Simulation summary

WMo2N3 in P-3m1, -1.6% biaxial strain in the (0001) plane by GGA-PBEsol → density of states within about 0.4 eV of the Fermi level 0.461 states/eV per atom, energy relative to the unstrained cell 11.77 meV/atom, mean in-plane stress, positive in tension -11.90 GPa
fcc platinum by GGA-PBE → elastic constant C44 62.65 GPa; vs experimental value: C44 76.5 GPa (single crystal, 300 K)
AlTaO4 in P-4m2 by HSE → calculated smallest direct gap 4.445 eV
HfZrSi2O8 in C222 by GGA-PBE → formation energy -2.89 eV per atom
PbTiO2S in P4/mmm by GGA-PBE → volume 15.7 Å³ per atom
MnFe2Ni9 in P-3m1, -0.75% uniaxial strain along [1-100] by SevenNet-0 (machine-learned potential) → energy relative to the unstrained cell 0.318 meV/atom, uniaxial stress, positive in tension -1.208 GPa
Pb3STe2 in I4/mmm, on the lattice of Sn3STe2 by r²SCAN → mean distance to the nearest neighbour 3.002 Å, mean distance from the Pb site to its 6 nearest neighbours 3.107 Å
Ag3As in P63cm, +3% biaxial strain in the (0001) plane by PET-OMAD-S (machine-learned potential) → volume 18.3 Å³ per atom
Sr2InVO6 in P4/mmm by r²SCAN → volume 12.9 Å³ per atom
Sr3MnSb2O9 in P63/mmc by PBE+U → volume 14.4 Å³ per atom
rocksalt magnesium selenide by r²SCAN → calculated smallest direct gap 3.443 eV; vs experimental value: MgSe (zincblende, F-43m): band gap 4.0 eV
barium titanate in Pm-3m, on the lattice of PbTiO3 by GGA-PBEsol → shear modulus (Hill average) 132.9 GPa, Young's modulus (Hill average) 331.3 GPa, elastic constant C11 386.0 GPa, elastic constant C12 134.1 GPa, elastic constant C44 137.7 GPa; vs experimental value: unstrained BaTiO3 (P4mm): shear modulus 38 GPa (ceramic, 298 K, about 99% dense, ultrasonic); unstrained BaTiO3 (cubic, Pm-3m): Young's modulus 120 GPa (ceramic, above Tc), C11 214 GPa, C12 140 GPa, C44 108 GPa (single crystal, paraelectric phase)